DFT results

Crystal	Space group	System	Theory	Remark	Result
Nb3Co3GeSi2	P-6	-	WC	-	electronic density of states near the Fermi level (within about 0.4 eV) 0.830 states/eV per atom; spin polarization P close to the Fermi level -5.16 %; largest atomic spin magnetic moment 0.339 μB
Ni3In2Se2	R-3m	-	DFT (PBEsol)	-	electronic density of states near the Fermi level (within about 0.4 eV) 0.501 states/eV per atom
Ir6Sn2GeB6	Fmmm	-	DFT (PBEsol)	-	electronic density of states near the Fermi level (within about 0.4 eV) 0.330 states/eV per atom; energy of mixing ΔE_mix (reference states: Ir2GeB2 and Ir2SnB2, both in space group I4/mmm) 10.28 meV atom⁻¹
BaSr8MgLa2	Imm2	-	DFT (PBEsol)	-	electronic density of states near the Fermi level (within about 0.4 eV) 1.573 states/eV per atom; energy of mixing ΔE_mix (reference states: BaSr4La and Sr4MgLa, both in space group Amm2) 6.880 meV atom⁻¹
Ti2Co3Al	P4/mmm	-	MVS	-	electronic density of states near the Fermi level (within about 0.4 eV) 0.490 states/eV per atom; spin polarization P close to the Fermi level 61.22 %; largest atomic spin magnetic moment 1.344 μB
Ti5Au2Al	I4/mmm	-	r2SCAN meta-GGA	-	electronic density of states near the Fermi level (within about 0.4 eV) 0.968 states/eV per atom
WAlO4	P21/c	-	HSE06 hybrid DFT	-	electronic density of states near the Fermi level (within about 0.4 eV) 0.316 states/eV per atom
Ba3Hf3As2P4	P-1	-	r²SCAN+rVV10	-	electronic density of states near the Fermi level (within about 0.4 eV) 0.157 states/eV per atom; energy of mixing ΔE_mix (reference states: BaHfAs2 and BaHfP2, both in space group R-3m) 2.226 meV atom⁻¹
VPt3	P6_3/mmc	Cu_Pt, 1-in-18 replacement	HISS	doubtful: the cells may be in different spin or electronic states, so their differences needn't come from the stated change	electronic density of states near the Fermi level (within about 0.4 eV) 0.451 states/eV per atom; spin polarization P close to the Fermi level 25.36 %; net spin magnetisation per cell 9.585 μB; largest atomic spin magnetic moment 1.947 μB
VNi2Al	P4/mmm	neutral antisite vanadium on the Ni sublattice, 32-atom supercell	DFT-LDA	-	electronic density of states near the Fermi level (within about 0.4 eV) 0.876 states/eV per atom
CaPtN	P4_2/mmc	-	rSCAN	-	electronic density of states near the Fermi level (within about 0.4 eV) 0.289 states/eV per atom
Zr4CoNi	I422	neutral Zr vacancy, 24-atom cell	DFT-LDA	-	electronic density of states near the Fermi level (within about 0.4 eV) 1.219 states/eV per atom
A15 Cr3Si	-	Hf_Cr, 1-in-24 replacement	HSE06 hybrid DFT	-	electronic density of states near the Fermi level (within about 0.4 eV) 0.470 states/eV per atom
PbTe3	P4/mmm	-	r2SCAN meta-GGA	-	electronic density of states near the Fermi level (within about 0.4 eV) 0.417 states/eV per atom
Nb2Pd9Zn	P4/mmm	neutral v_Nb, 24-atom supercell	HSEsol	-	electronic density of states near the Fermi level (within about 0.4 eV) 0.465 states/eV per atom
Nb2S	C2/m	Cl_S (site 1 of 2), 1-in-12 replacement	DFT (PBEsol)	-	electronic density of states near the Fermi level (within about 0.4 eV) 0.592 states/eV per atom
ZnCd3Ge2Pb2As8	C2	-	r2SCAN meta-GGA	-	electronic density of states near the Fermi level (within about 0.4 eV) 0.178 states/eV per atom; energy of mixing ΔE_mix (reference states: Zn2GePbAs4 and Cd2GePbAs4, both in space group I-42m) 4.206 meV atom⁻¹
LaIrRhAs2	Cmme	P_As (4-fold site), 1-in-12 replacement	r²SCAN+SOC	-	electronic density of states near the Fermi level (within about 0.4 eV) 0.558 states/eV per atom
La2RuAgC	P4/mmm	neutral La interstitial, 30-atom cell	HSE06 hybrid DFT	-	electronic density of states near the Fermi level (within about 0.4 eV) 0.471 states/eV per atom
PtPd3	P-6m2	Ir_Pt, 1-in-9 replacement	OFR2	-	electronic density of states near the Fermi level (within about 0.4 eV) 1.707 states/eV per atom
Hf4TiC2N3	Immm	-	HISS	-	electronic density of states near the Fermi level (within about 0.4 eV) 0.242 states/eV per atom
Cr4BC	I422	-	TPSS	-	electronic density of states near the Fermi level (within about 0.4 eV) 0.834 states/eV per atom
YB	R-3m	-	r²SCAN+D3(BJ)-ATM	-	electronic density of states near the Fermi level (within about 0.4 eV) 0.698 states/eV per atom
MgMoRh2	P4/mmm	neutral Rh vacancy, 32-atom cell	vdW-DF2	-	electronic density of states near the Fermi level (within about 0.4 eV) 0.704 states/eV per atom
Hf8C3N4	C2/m	Sn_Hf (next to 1 C and 4 N), 1-in-16 replacement	r2SCAN meta-GGA	-	electronic density of states near the Fermi level (within about 0.4 eV) 0.260 states/eV per atom
SrAg2Al5	Immm	Au substituting for Ag, 1 in 8	r2SCAN meta-GGA	-	electronic density of states near the Fermi level (within about 0.4 eV) 0.274 states/eV per atom
MgScZr2C	P4/mmm	O_C, 1-in-6 replacement	HSE06 hybrid DFT	-	electronic density of states near the Fermi level (within about 0.4 eV) 0.394 states/eV per atom
HfNb2B4	Immm	neutral v_B (3-fold site), 35-atom supercell	DFT (PBEsol)	-	electronic density of states near the Fermi level (within about 0.4 eV) 0.226 states/eV per atom
SrRhGe2Si	I4mm	-	r2SCAN meta-GGA	-	electronic density of states near the Fermi level (within about 0.4 eV) 0.356 states/eV per atom
Y4AlSe2	P2_1/m	neutral v_Y (next to 2 Al and 2 Se), 28-atom supercell	MVS	-	electronic density of states near the Fermi level (within about 0.4 eV) 0.619 states/eV per atom
Ca2RhAl3	R-3m	neutral Ca_Al, 24-atom supercell	r²SCAN+SOC	-	electronic density of states near the Fermi level (within about 0.4 eV) 0.488 states/eV per atom
Zn2Ga3Al6	R-3m	-	DFT-LDA	-	electronic density of states near the Fermi level (within about 0.4 eV) 0.364 states/eV per atom